Formula & Symmetry & Case & Method & Remark & Result \\
\hline
stoiberite (Cu₅V₂O₁₀) & - & - & Meep, on r²SCAN+U with the gap of HSE06 & - & wire grid's extinction ratio at 193 nm 36.6 dB; wire grid's transmittance at 193 nm 27 % \\
Dy₃NiSn₃ & C2/m & - & Meep, on r²SCAN & - & wire grid's extinction ratio at 193 nm 18.0 dB; wire grid's transmittance at 193 nm 31 % \\
BaCd(CO₃)₂ & R3̄ & - & Meep, on r²SCAN with the gap of HSE06 & - & wire grid's extinction ratio at 193 nm 0.9 dB; wire grid's transmittance at 193 nm 91 % \\
Na2Zn2Al & Immm & - & Meep, on r²SCAN & - & wire grid's extinction ratio at 193 nm 0.2 dB; wire grid's transmittance at 193 nm 20 % \\
BaPr₂NiO₅ & Immm & - & Meep, on r²SCAN+U with the gap of HSE06 & - & wire grid's extinction ratio at 193 nm 13.8 dB; wire grid's transmittance at 193 nm 40 % \\
Bi₂Ge₂S₅ & P3̄m1 & - & Meep, on r²SCAN+rVV10 with the gap of HSE06 & - & wire grid's extinction ratio at 193 nm 8.7 dB; wire grid's transmittance at 193 nm 26 % \\
CaB₂C₂ & I4/mcm & - & Meep, on r²SCAN with the gap of HSE06 & - & wire grid's extinction ratio at 193 nm 19.6 dB; wire grid's transmittance at 193 nm 38 % \\
Mg3Se4O10Cl2 & C2/m & - & Meep, on r²SCAN+U with the gap of HSE06 & - & wire grid's extinction ratio at 193 nm 13.6 dB; wire grid's transmittance at 193 nm 47 % \\
Tb5Ru2O12 & C2/m & - & Meep, on r²SCAN with the gap of HSE06 & - & wire grid's extinction ratio at 193 nm 17.6 dB; wire grid's transmittance at 193 nm 37 % \\
Cu3Au7 & C2/m & - & Meep, on r²SCAN & - & wire grid's extinction ratio at 193 nm 16.9 dB; wire grid's transmittance at 193 nm 26 % \\
CdAl4As4S & R3m & - & Meep, on r²SCAN with the gap of HSE06 & - & wire grid's extinction ratio at 193 nm 22.9 dB; wire grid's transmittance at 193 nm 34 % \\
La₃TiO & Pm3̄m & - & Meep, on r²SCAN & - & wire grid's extinction ratio at 193 nm 8.3 dB; wire grid's transmittance at 193 nm 21 % \\
NdGaSb2 & I-42d & - & Meep, on r²SCAN+rVV10 & - & wire grid's extinction ratio at 193 nm 12.6 dB; wire grid's transmittance at 193 nm 30 % \\
GaAlSb₂ & P4̄m2 & - & Meep, on r²SCAN+rVV10 with the gap of HSE06 & - & wire grid's extinction ratio at 193 nm 14.2 dB; wire grid's transmittance at 193 nm 33 % \\
Mg₂Ga₂S₅ & P3̄m1 & gap: HSE06, wavelength: 193, period: 100, width: 30, height: 150 & an index that was given by hand & with an index that was given by hand & wire grid's extinction ratio at 193 nm 38.7 dB; wire grid's transmittance at 193 nm 20 %; film's refractive index n at 193 nm 2.71; film's extinction coefficient k at 193 nm 1.11 \\